When 180° domain wall on (100) in ferroelectric orthorhombic Pca2_1 ZrO₂ with Si substituted for Zr at the wall (tetragonal mode in phase across the wall, in-register polar layers, 0 charge state, defect position (0, 0, 0) in nonpolar parent cell units, one defect every 51 Å² of wall) is calculated with HSE06 on r2SCAN+rVV10 geometries (remark: not checked against measurements; the defect partly reverses its neighbours; the two domains differ here, though by symmetry they shouldn't; the wall slides freely from some places; the fixed cell favours places midway through a step), the defect-to-DW binding energy (positive means attraction) is 0.262 eV.